Q: What does LAK on r2SCAN geometries give for an O atom (bonded to 1 In and 2 Ga at 1.82 to 2.20 Å) in amorphous InGaZnO4 of low density (5.53 g/cm³) (defect-free, quenched sample 1) (remark: such values missed their lab check; a learned potential made the glass)?
A: The ¹⁷O quadrupolar coupling constant C_Q is 5.97 MHz.